We ran PBEsol on r²SCAN+rVV10 geometries on a free-standing (010) slab of polar orthorhombic (Pca21) ZrO2 with 6 cation layers (bulk P along [001], NH-substituted surfaces (2 O replaced per 27 Å² on each)) (remark: not checked against measurements; the bare film is only metastable) and found that its energy change from the bare film (per O replaced by NH, taking up NH3 and giving off H2O, negative if favorable) is 0.798 eV.
We ran LDA on r²SCAN+rVV10 geometries on a free-standing (100) film of 6 cation layers cut from polar orthorhombic (Pca21) HfO2 (polar axis c, with 1 H2O taken up on each face per 25 Å² cell) (remark: the same calculation in r2SCAN+rVV10 missed its lab check; the bare film is only metastable) and found that its energy change from the bare film (per H2O taken up, negative if favorable) is -2.524 eV.
We ran LDA on r²SCAN+rVV10 geometries on a free-standing (011) film of 8 cation layers cut from polar orthorhombic (Pca21) Hf0.5Zr0.5O2 (polar axis c, Hf and Zr in alternate planes, with 5 H2O taken up on each face per 37 Å² cell) (remark: the same calculation in r2SCAN+rVV10 missed its lab check; includes the effect of the field from its faces' net charge; the bare film is only metastable) and found that its energy change from the bare film (per H2O taken up, negative if favorable) is -1.499 eV.
When a free-standing (110) film of 10 cation layers cut from rock salt (Fm-3m) GaN (2×2 cell, with 5 H2O taken up on each face per 50 Å² cell) is calculated with PBEsol on r²SCAN+rVV10 geometries (remark: the same calculation in r2SCAN+rVV10 missed its lab check; the bare film is only metastable), the energy change from the bare film (per H2O taken up, negative if favorable) is -2.604 eV.
We ran PBEsol on r²SCAN+rVV10 geometries on a free-standing θ-Al2O3(001) slab (C2/m) with 6 cation layers (orientation referred to a 11.8 Å × 2.9 Å × 5.6 Å cell, 2×1 periodic cell, after adsorption of 3 H2O per 34 Å² on each face) (remark: the same calculation in r2SCAN+rVV10 missed its lab check) and found that its energy change from the bare film (per H2O taken up, negative if favorable) is -1.743 eV.
When an unsupported (0001) nanosheet of 2 cation layers taken from the wurtzite polymorph of AlN (P6_3mc) (OH⁻/H⁺ adsorbed on the positive/negative polar surface, 3 of each per 2×2 supercell of area 33 Å²) is calculated with LDA on r²SCAN+rVV10 geometries (remark: not checked against measurements; it may have no barrier to the lower form; rough, as the bare film leaves this phase; only metastable), the energy change from the bare film (per pair of charges put on the faces, taking up H2O, negative if favorable) is -2.117 eV.